First-principles data

crystal	symmetry	case	theory	remark	minimum principal component of the elastic dipole tensor for q = 0 (positive = expansive) [eV]	median of the three elastic dipole tensor eigenvalues for the defect with charge 0 (positive when the crystal tends to expand) [eV]	P_1 in the 0 charge state (elastic dipole principal values ordered P_1 ≥ P_2 ≥ P_3, positive for dilatation of the crystal) [eV]
IGZO	P2/m	antimony-for-gallium substitution, ordered cations, ground-state configuration in each charge state	r2SCAN	not checked against measurements	8.4	14.1	17.4